compound & system & method & remark & result \\
\hline
otherwise clean silicon (001)-(2×1) surface & reaction H* + H* → H2(g) (recombinative desorption) at neighbouring atoms of two dimers in one row (Si-H and C-H), 2.36 nm² cell & r²SCAN+rVV10 & not checked against measurements; a state with two lone dangling bonds may have a lower, spin-polarized form & reaction energy with products at infinite separation 2.01 eV; E$_{rxn}$, adsorbed final state, no desorption 1.96 eV; energy needed to release the adsorbed product into the gas phase 0.04 eV \\
surface reaction CH$_3$CH$_2$CH$_2$CH$_2$_ads → CH$_3$CH$_2$CHCH$_2$_ads + H_ads on single-crystal Rh(111) & - & rev-vdW-DF2 & not checked against measurements & reaction energy at infinite separation of the adsorbed species -0.38 eV \\
reaction Ti(N(CH3)2)3(Cp)* → Ti(cyclo[CCHCHCHCH])(N(CH3)2)3* + H* on Si-terminated C49-TiSi2(021) (axes a < c < b) & - & r²SCAN+rVV10//rev-vdW-DF2 & this method puts whole depositions too far uphill & reaction energy at infinite separation of the adsorbed species -0.70 eV \\
Si(111) terminated with one F per outermost Si atom & etch step (*Si)3SiF + F(g) → (*Si)2SiF2 + *Si• (F• breaking the Si-Si back bond), 1.15 nm² cell & RPBE//r²SCAN+rVV10 & not checked against measurements; its electronic state is in doubt & reaction energy relative to the separated reactants -3.11 eV \\
surface reaction AlI$_2$_ads → AlI_ads + I_ads on single-crystal Cu(111) & - & optB88-vdW//rev-vdW-DF2 & this method puts whole depositions too far uphill & reaction energy at infinite separation of the adsorbed species -0.10 eV \\
pristine W(110) & reaction BuCCH → C6H9* + H* (by C-H scission; BuCCH = 1-hexyne), 1.13 nm² cell & optB88-vdW//r²SCAN+rVV10 & not checked against measurements & E(adsorbed products) − E(separated reactants) -4.40 eV \\
Langmuir–Hinshelwood step Al(CH$_3$)$_3$Cl* + MoCl$_3$* → Al(CH$_3$)$_2$Cl* + Mo(CH$_3$)Cl$_3$* on Mo(110) & - & optB88-vdW//rev-vdW-DF2 & this method puts whole depositions too far uphill; a pose with a barely broken bond is lower; a bond is so stretched that an adsorbate may be little more than its pieces & reaction energy at infinite separation of the adsorbed species -1.34 eV \\
the reaction PH* → H* + P* on Al/Ni-terminated NiAl(110) & - & rev-vdW-DF2 & not checked against measurements & reaction energy at infinite separation of the adsorbed species -0.17 eV \\